Computed values

[RPBE//r2SCAN+rVV10] bare α-quartz SiO2(0001), closed by siloxane bridges, etch step (*O)4Si + HF(g) + HF(g) → (*O)3SiF + *OH + HF(g) (HF breaking the Si-O back bond, with a second HF as the proton's relay), 1.44 nm² cell (remark: not checked against measurements; includes a rearrangement after desorption): desorption energy of the gaseous product = -1.04 eV